Simulation summary

Crystal	Space group	System	Functional	Remark	Formation enthalpy [eV atom⁻¹]
CsInCl2	Cmcm	-	PET-OMat-S (machine-learned potential)	-	-1.51
AlGaIn2S5O	Cm	-	MACE-MPA-0 (machine-learned potential)	-	-0.83
ordered YSc0.5Al0.5N2	Pmm2	-	LDA	doubtful: it includes the strain energy of another functional's geometry	-1.72
BaAl2SnO6	P4/mmm	-	PBE	-	-2.15
tin cadmium fluoride SnCd2F6	Cmcm	-	PBE	-	-2.19
ZnCoGeO4	Pnma	-	PBE+U	-	-1.77
Bi2CSe	Cm	-	PBE	-	0.64
TiReS2Se2	P3m1	-	PW91	doubtful: it includes the strain energy of another functional's geometry	-0.69
tin lead telluride SnPb3Te4	Pm-3m	-	LDA	-	-0.33
ZnGe2SiO5	P3m1	-	SevenNet-0 (machine-learned potential)	doubtful: it includes the strain energy of another functional's geometry	-1.33
ordered NbS1.5Se0.5	Pm	-	PBE+D3(BJ)	-	-1.11
mercury gallium nitride Hg3GaN	Pm-3m	-	PBEsol	-	0.77
Au4Ge3	R-3m	-	MACE-MPA-0 (machine-learned potential)	doubtful: it includes the strain energy of another functional's geometry	0.12
VMo2N3	P-6m2	-	LDA	-	-1.05
bismuth gallium thallium oxide Bi2GaTlO6	P-6m2	-	SevenNet-0+D3(BJ) (machine-learned potential)	-	-1.27
zirconium tantalum carbide ZrTa2C3	P-3m1	-	revPBE	doubtful: it includes the strain energy of another functional's geometry	-0.79
NiAg2Ge2O6	Fdd2	-	PBE+U	-	-1.41
Ge2Sb2STe4	Cm	-	PET-OMAD-S (machine-learned potential)	-	-0.07
iridium nickel tantalum silicide Ir2Ni6TaSi3	Pm	-	LDA	doubtful: it includes the strain energy of another functional's geometry	-0.51
ZnGeS2	R-3m	-	PET-MAD-S 1.6 (machine-learned potential)	-	-0.44
Ta4VN5	I4/m	-	SevenNet-l3i5 (machine-learned potential)	-	-0.98
scandium indium nitride Sc4In3N7	R-3m	R-3m configuration, 29% heteroatomic pairs	WC	-	-1.32
Mg-Co-Cu compound MgCoCu2	P-42m	-	PBE	-	0.12
ordered IrGe0.25Si0.75	Pm	-	PBE	-	-0.58